compound	symmetry	case	method	result
half-Heusler ScAuSn	F-43m	+3% uniaxial strain along [001], other dimensions held	RPBE	energy relative to the unstrained cell 7.208 meV/atom; uniaxial stress, positive in tension 3.317 GPa
HfS2	-	two-dimensional crystal, uniaxial strain ε_xx = +1%, x ∥ shortest lattice vector	PBEsol	energy relative to the unstrained cell 0.862 meV/atom; uniaxial stress, positive in tension 0.794 N/m
Ba2TiSnO6	Fm-3m	(001) plane strained biaxially by +1.6%	PBEsol	energy relative to the unstrained cell 6.252 meV/atom; mean in-plane stress, positive in tension 4.842 GPa
cubic SrTiO3	Pm-3m	+2.25% shear strain between [110] and [001]	CHGNet 0.3.0 (machine-learned potential)	energy relative to the unstrained cell 1.665 meV/atom; shear stress 1.934 GPa